At the DFT-PBEsol level, Mg4IrCu [No. 97] shows a near-Fermi-level density of states (DOS, window half-width ≈ 0.4 eV) of 0.294 states/eV per atom.

At the DFT (LDA) level, V3Mo3Ni2 [No. 155] shows a near-Fermi-level density of states (DOS, window half-width ≈ 0.4 eV) of 1.253 states/eV per atom and a maximum local spin moment of 0.000 Bohr magnetons.

According to r2SCAN+D4, AsP [No. 164] has a near-Fermi-level density of states (DOS, window half-width ≈ 0.4 eV) of 0.091 states/eV per atom.

According to DFT-PBEsol, MnP-type CoAs has a near-Fermi-level density of states (DOS, window half-width ≈ 0.4 eV) of 0.566 states/eV per atom and a highest Gamma-point phonon wavenumber of the calculated cell of 308.3 cm⁻¹.